First-principles data

Task: estimate the PET-OMAD-S+D3(BJ) (machine-learned potential) result for Sb₆S₃Se₂Te₄ (Cm, no. 8).
Answer: VRH shear modulus G 19.18 GPa, VRH Young's modulus 50.25 GPa and ν (Hill average) 0.310

Task: estimate the mBEEF result for Hf₂Zr₂Ni₃As₈ (P-4m2, no. 115).
Answer: density of states N(E) averaged over approximately EF ± 0.4 eV 0.391 states/eV per atom

Q: What does LDA give for Ni substituting for Co (site 1 of 6) in Ru3IrCo3 (P3m1) (16.7% Ni)?
A: The density of states N(E) averaged over approximately EF ± 0.4 eV is 1.175 states/eV per atom, the spin polarization near the Fermi level is -7.66 %, the total magnetization of the cell is 6.058 Bohr magnetons and the largest atomic spin magnetic moment is 1.605 Bohr magnetons.

Q: What does MGGAC give for a neutral vacant palladium site (Va_{Pd}) in PtPdSi (P4/nmm, no. 129) (24-atom supercell)?
A: The density of states N(E) averaged over approximately EF ± 0.4 eV is 0.212 states/eV per atom.

Q: What does LDA give for the (100) PtAl₃ surface (Pnma, no. 62) (10.2-Å-thick slab)?
A: The vacuum work function is 4.56 eV.

Task: estimate the PBEsol result for the (010) surface of In2B2As3Sb (Cm) (5.6 Å film).
Answer: E_surf 0.54 J m⁻²

Q: What does PET-OMAD-S (machine-learned potential) give for neutral antisite aluminum on the titanium sublattice (Al_{Ti}) in HfTiAl₂ (P4/mmm, no. 123) (32-atom host supercell, chemical potentials taken from the elemental phases)?
A: The E_f is 0.03 eV.

Q: What does PBEsol give for the (001) perovskite yttrium chromite surface (10.4-Å-thick slab) (remark: not the ground state)?
A: The largest atomic spin magnetic moment is 2.236 Bohr magnetons.

Q: What does HISS give for Ta3MoAs3P (Cm)?
A: The density of states N(E) averaged over approximately EF ± 0.4 eV is 0.301 states/eV per atom.

Q: What does HISS give for K2BaCd2Te4 (C2/m)?
A: The electron band mass is 0.23 m_e.

Task: estimate the PBEsol result for a substitutional platinum impurity at the cobalt site (Pt_{Co}) (site 1 of 3) in Sc₆IrCo₅ (C2/m, no. 12) (1 out of 15).
Answer: density of states N(E) averaged over approximately EF ± 0.4 eV 0.505 states/eV per atom, spin polarization near the Fermi level 10.33 % and largest atomic spin magnetic moment 0.333 Bohr magnetons

Q: What does LDA give for the (100) surface of Sc2Ti2Sn2O (I4/mmm) (4.1 Å film)?
A: The density of states N(E) averaged over approximately EF ± 0.2 eV is 1.272 states/eV per atom.

Task: estimate the r2SCAN+D3(BJ)-ATM result for Cd₂HgZn₂S₅ (Cm, no. 8).
Answer: hole effective mass (harmonic mean over directions) 0.352 m_e

Task: estimate the r2SCAN+rVV10 result for a neutral Sn-on-Ni antisite (next to 6 Sn and 3 Y) in YNiSn (P31m) (27-atom cell, from the pure elements).
Answer: E_f 2.27 eV

Q: What does PBEsol give for Mn2CoPd8 (C2/m)?
A: The average volume per atom is 14.1 Å³ per atom.

Task: estimate the Stillinger-Weber (force field) result for CdZn₄Se₄Te (I-4m2, no. 119).
Answer: softest optical mode frequency at q = 0 (negative if unstable) 50.21 cm-1